Computed values

SnSiSeTe monolayer of the SnS structure type whose top side carries Si and Te and whose bottom side carries Sn and Se, relaxed from a polar start / r²SCAN+rVV10 (remark: not checked against measurements; another form is lower than the polar one) / shortest Sn-Se distance (Sn with 5 neighbors) 2.79 Å / longest Sn-Se distance (Sn with 5 neighbors) 3.31 Å / Sn-Te distance (Sn with 5 neighbors) 2.90 Å / Si-Se distance (Si with 5 neighbors) 2.41 Å / shortest Si-Te distance (Si with 5 neighbors) 2.75 Å / longest Si-Te distance (Si with 5 neighbors) 3.36 Å